First-principles data

interstitial In near the interface of amorphous HfO2 on amorphous In3GaZn2O8, 0.7 Å into the amorphous In3GaZn2O8 from interface 1, bonded to 5 O at charge +3, bonded to 1 Hf + 3 O + 1 Zn at charge +1 / HISS (remark: one site in one model; shallow levels aren't counted) / stable charge state at the VBM of amorphous In3GaZn2O8 3 e / q at E_F = E_CBM of amorphous In3GaZn2O8 1 e